Simulation summary

| Crystal | Space group | Case | Method | Remark | Result |
|---|---|---|---|---|---|
| N out-diffusion at the ferromagnetic Ni(111) surface | - | 2.1 N atoms/nm², from its most stable site up to 2.15 Å deep to that on the surface | rev-vdW-DF2 | this method missed its lab check | overall barrier (without zero-point energy) 0.55 eV; zero-point correction to the barrier -0.03 eV; rate prefactor (300 °C) 8.6e+12 s⁻¹ |
| amorphous In-Ga-Zn oxide (In:Ga:Zn = 3:2:1) | - | O atom (bonded to 2 In and 1 Zn; 3.62 Å from the defect) at interstitial H (charge -1; as H on metal; nearest metals In at 1.8 Å, In at 2.2 Å, Ga at 3.0 Å, Zn at 3.6 Å and In at 3.7 Å) | r²SCAN | such values missed their lab check; a learned potential made the glass; usually not the lowest form at this charge; includes a lasting rearrangement of the glass | quadrupole coupling C_Q of ¹⁷O 3.87 MHz; field-gradient asymmetry η 0.62 |
| Ru(0001) with no preadsorbed species | - | band of the bend of CH bonded to two C and two Ru (mixed with the bend of CH bonded to two C and Ru; the higher in wavenumber of 2 such; one mode per cell) at the reacting site before the step C5H5* → C5H4* + H* (earlier: Cp is adsorbed alone), 1.0 nm² cell | rev-vdW-DF2 | not checked against measurements | infrared intensity (per cell, field normal to the surface) 0.3 km/mol |
| carborundum | F-43m | Si-site As impurity at the Lomer edge dislocation with C core, Burgers vector 1/2⟨110⟩, line along ⟨110⟩, glide plane (001), core structure: 5/7 ring, one defect per 12.3 Å of line | HSE06 on r²SCAN geometries | not checked against measurements; the crystal between the cell's cores is strongly sheared | most stable charge state (at the core, Fermi level at mid-gap) 1 e; most stable charge state (in the bulk, Fermi level at mid-gap) 1 e |